First-principles data

Cu2HgSiSe4 [Pmn2_1], substitutional La on the Hg site, in the growth environment that most promotes this defect by r2SCAN with HSE06 band edges -> midgap formation energy 1.28 eV